[harmonic transition-state theory on optB88-vdW//rev-vdW-DF2] MoO2F2* + B* → MoO2F* + BF* step on the (110) surface of Mo (remark: the same calculation in rev-vdW-DF2 missed its lab check on barriers; the barrier may be too low, as DFT didn't follow the whole path): log10 of the backward rate constant in s⁻¹ (300 °C, per site at unit coverages) = 2.3
[harmonic transition-state theory on RPBE//rev-vdW-DF2] CH3CH2C(O)CHCHCHCH* → CH3CHC(O)CHCHCHCH* + H* on Ni(111) (remark: close to its periodic image, so may depend on the cell's size): log10 of the backward rate constant in s⁻¹ (300 °C, per site at unit coverages) = 8.7